First-principles data

Crystal  Symmetry  Case  Functional  Remark  Result
HZO  No. 7  vacant Hf site, polar orthorhombic phase, Hf and Zr in alternate (001) planes, charge -2, atom: O with 1 O at 1.48 Å and 1 Zr at 2.13 Å, 1.7 Å from the defect  PBEsol ΔSCF on r²SCAN geometries  such values missed their lab check  O 1s core-level shift relative to the same site in the perfect crystal 1.03 eV; ΔEB(O 1s) relative to the perfect-crystal O site average 0.80 eV
bare RuAl(110)  -  O atom (in C5CrO5; bonded to C, and to Ru of the surface; one of 2 alike) of reacted Cr(CO)6 (split into C5CrO5 (on Al and Ru) and CO (on Al and Ru)), coverage 1.00 per nm²  PBEsol ΔSCF on r²SCAN+rVV10 geometries  not checked against measurements; other products may be lower  O 1s core-electron binding energy shift (ΔCEBE) relative to O bound to C in an isolated Cr(CO)₆ molecule once the adsorbate-free substrate's work function is added -4.16 eV
a-InGaZnO (In:Ga:Zn = 4:2:3)  -  O atom (of a hydroxyl; neighbours Zn at 2.12 Å (which has 4 O), In at 2.22 Å (6 O), In at 2.38 Å (4 O); H at 0.975 Å; 0.98 Å from the defect) at interstitial H (charge -1; as a hydroxyl; nearest metals Zn at 2.7 Å, Ga at 2.7 Å, Zn at 2.7 Å, In at 2.8 Å and In at 3.0 Å)  HSE06 ΔSCF on r²SCAN geometries  a learned potential made the glass; metals trap two of the electrons, and in HSE06 such forms are almost never as stable as charge +1; includes a lasting rearrangement of the glass; without the cell's charged background, about 0.2 eV higher per unit of positive charge  ΔEB(O 1s) with respect to the pristine-film O average 0.73 eV
a-InGaZnO (In:Ga:Zn = 1:2:1)  -  O atom (neighbours Ga at 1.89 Å (which has 4 O), Zn at 1.97 Å (4 O), Zn at 2.06 Å (4 O), In at 2.15 Å (5 O)), defect-free, quenched sample 2  r²SCAN ΔSCF  not checked against measurements; a learned potential made the glass  ΔEB(O 1s) with respect to the pristine-film O average 0.63 eV
Si(100)-(2×1), with one H on each dimer atom  -  O atom (in C5H6F3O2; bonded to H and C; donating an H bond to O) of reacted trifluoroacetylacetone (enol) (turned into C5H6F3O2 (with H from the slab, on Si)), coverage 0.85 per nm²  HSE06 ΔSCF on r²SCAN+rVV10 geometries  not checked against measurements; other products may be lower  core-level O 1s binding-energy shift (relative to O bonded to C in gaseous Htfac) -0.40 eV
underdense amorphous InGaZnO₄ of density 4.75 g/cm³  -  O atom (neighbours Ga at 1.85 Å (which has 4 O), In at 2.11 Å (5 O), In at 2.12 Å (6 O)), defect-free, quenched sample 8  r²SCAN ΔSCF  not checked against measurements; a learned potential made the glass  ΔEB(O 1s) with respect to the pristine-film O average -0.17 eV
bare (110)-oriented molybdenum surface  -  O atom (bonded to C and Hf, and to Mo of the surface; one of 3 alike) of intact adsorbed Hf(OMe)4, coverage 0.89 per nm²  RPBE ΔSCF on r²SCAN+rVV10 geometries  not checked against measurements  core-level O 1s binding-energy shift (relative to O bonded to C and Hf in gaseous Hf(OMe)4, after adding the adsorbate-free surface's work function) -0.77 eV
4H-SiC with SiO₂ films on its polar faces (model 4)  -  O atom (bonded to 1 H at 1.00 Å and 2 Si at 1.75 to 1.78 Å; bonded to the added H; 0.9 Å into the amorphous SiO2 from the interface at the Si face (0001) of 4H-SiC) at a regular C-C bond with added H (charge +1; 0.2 Å into the 4H-SiC from the interface at the Si face (0001) of 4H-SiC) in a stack  r²SCAN ΔSCF on HSE06 geometries  atoms' shifts narrowly missed their lab check; one small model of the interface; the passivant doesn't stay bonded at the defect  oxygen 1s binding energy minus its average over the interior of the amorphous SiO₂ lacking the defect 2.30 eV
a-Al₂O₃ on a-In₃GaZn₂O₈  -  O atom (bonded to 1 H at 0.97 Å, 1 Al at 1.96 Å and 2 In at 2.19 to 2.46 Å; bonded to the added H; 0.5 Å into the amorphous Al2O3 from the interface) at interstitial H (charge +1; 1.2 Å into the amorphous Al2O3 from the interface) in a stack  HSE06 ΔSCF  atoms' shifts narrowly missed their lab check; one small model of the interface; includes a wider rearrangement of the stack  O 1s CLS vs. the same atom with the defect absent 2.09 eV
a-In-Zn-O (cation ratio In:Zn = 1:1)  -  O atom (of a hydroxyl; neighbours Zn at 1.96 Å (which has 4 O), Zn at 2.03 Å (5 O), Zn at 2.04 Å (4 O); H at 1.031 Å; 1.03 Å from the defect) at interstitial H (charge -1; as a hydroxyl; nearest metals Zn at 2.5 Å, Zn at 2.6 Å, Zn at 2.7 Å, In at 2.8 Å and Zn at 3.0 Å)  r²SCAN ΔSCF  a learned potential made the glass; it may ionize in a larger cell; metals trap two of the electrons, and in HSE06 such forms are almost never as stable as charge +1; includes a lasting rearrangement of the glass; without the cell's charged background, about 0.2 eV higher per unit of positive charge  ΔEB(O 1s) with respect to the pristine-film O average 0.92 eV
bare (111)-oriented iridium surface  -  O atom (bonded to C and Si; one of 2 alike) of intact adsorbed Si(OEt)4, coverage 0.98 per nm²  PBEsol ΔSCF on r²SCAN+rVV10 geometries  not checked against measurements  core-level O 1s binding-energy shift (relative to O bonded to C and Si in gaseous Si(OEt)4, after adding the adsorbate-free surface's work function) 0.17 eV
β-silicon nitride  -  O incorporated on the N sublattice neighboring C incorporated on the N sublattice, charge 0, on the N site with 3 Si at 1.73 to 1.74 Å and the N site with 3 Si at 1.73 Å, atom: O with 3 Si at 1.75 to 1.86 Å, part of the defect  PBEsol ΔSCF on r²SCAN geometries  such values missed their lab check  O 1s XPS chemical shift vs. O on the N site (q = +1) -0.81 eV
a-InGaZnO (In:Ga:Zn = 3:1:1)  -  O atom (neighbours In at 2.06 Å (which has 5 O), In at 2.09 Å (5 O), In at 2.15 Å (5 O)), defect-free, quenched sample 1  HSE06 ΔSCF on r²SCAN geometries  not checked against measurements; a learned potential made the glass  ΔEB(O 1s) with respect to the pristine-film O average -0.03 eV
HfO₂/SiO₂ on a (001)-oriented silicon substrate  -  O atom (bonded to 2 Si at 1.61 to 1.64 Å with an angle of 140°; 3.5 Å from the defect's centre; 0.8 Å into the amorphous SiO2 from the Si/SiO2 interface at the channel's lower face) at a Si dangling bond (backed by three Si) (charge 0; spin moment 1 μB; 0.7 Å into the Si from the Si/SiO2 interface at the channel's lower face) in a stack  r²SCAN ΔSCF on HSE06 geometries  atoms' shifts narrowly missed their lab check; one small model of the interface; the mean of any spin-split line  O 1s binding energy shift with respect to the average peak position within the amorphous SiO₂ on top of the channel without the defect -0.80 eV
a-InGaZnO (In:Ga:Zn = 1:3:2)  -  O atom (neighbours Ga at 1.86 Å (which has 4 O), Ga at 1.88 Å (4 O), Ga at 1.89 Å (4 O)), defect-free, quenched sample 4  HSE06 ΔSCF on r²SCAN geometries  not checked against measurements; a learned potential made the glass  ΔEB(O 1s) with respect to the pristine-film O average 0.97 eV
SiO2 on the polar faces of GaN  -  O atom (bonded to 3 Si at 1.76 to 1.84 Å; 2.8 Å from the defect's centre; 2.9 Å into the amorphous SiO2 from the interface at the Ga face (0001) of GaN) at an O vacancy (charge +2; 4.4 Å into the amorphous SiO2 from the interface at the Ga face (0001) of GaN) in a stack  r²SCAN ΔSCF on HSE06 geometries  atoms' shifts narrowly missed their lab check; one small model of the interface; includes a wider rearrangement of the stack; atoms move off their sites; the defect has rebonded away from its first site  O 1s CLS vs. the same atom with the defect absent 2.29 eV